DFT results

DD-PBE0 on HSE06 geometries run on ordered Hf0.5Zr0.5O2 (Pc, #7), Si-La pair (Si_Hf–La_Zr), polar orthorhombic phase, Hf and Zr in alternate (001) planes, charge 0, spin 1/2, about C1 symmetry, nucleus: Zr with 7 O at 2.03 to 2.41 Å, 2.05 Å from the atom with the most spin (remark: a lower, rearranged state exists; the isotropic part is numerically unsure by about 3 MHz; the isotropic part lacks core polarization) finished: isotropic ⁹¹Zr HFCC = 8.23 MHz
PBEsol on HSE06 geometries run on zircon-type ZrSiO4, La-La pair (La_Zr–La_Zr), charge +2, spin 2, about C2 symmetry, nucleus: Zr with 8 O at 2.05 to 2.30 Å, 2.11 Å from the atom with the most spin, mean of 2 alike (remark: the defect's images may have set the spin's place; the isotropic part is numerically unsure by about 3 MHz; the isotropic part lacks core polarization) finished: isotropic ⁹¹Zr HFCC = 2.46 MHz
r²SCAN on HSE06 geometries run on monoclinic ZrO2 (P21/c), Nb on Zr's site next to a vacancy of O, charge -1, spin 1, on the O site with 4 Zr at a mean 2.21 Å, about C1 symmetry, nucleus: Zr with 7 O at 2.05 to 2.29 Å, 3.43 Å from the atom with the most spin (remark: hardly checked against measurements for such a metal; the isotropic part is numerically unsure by about 3 MHz; the isotropic part lacks core polarization; in a test radical the isotropic part was over 25% off the all-electron value) finished: isotropic ⁹¹Zr HFCC = -3.73 MHz